{"formula": "orthorhombic BaCu2Si", "sg": "Pmmn", "case": "neutral Si self-interstitial (Si_i), 32-atom cell", "xc": "r²SCAN", "largest atomic shift in the host crystal [Å]": 1.516}
{"formula": "La2Y3", "sg": "R-3m", "case": "(10-11) surface, 9.3 Å film", "xc": "vdW-DF2", "density of states within about 0.2 eV of the Fermi energy [states/eV per atom]": 2.021}